DFT results

formula & system & method & remark & Gibbs free energy of reaction at 25 °C [kJ/mol] & electronic reaction energy ΔE [kJ/mol] \\
\hline
the aqueous reaction H3PO4 + SiF2(OH)2 → H2O + SiF2(OH)(OP(O)(OH)2) & undissociated molecules at 1 mol/L in pure water, no explicit solvent & ωB97M-V/SMD//B3LYP-D4 & checked against only a few measurements & 21.8 & 3.2 \\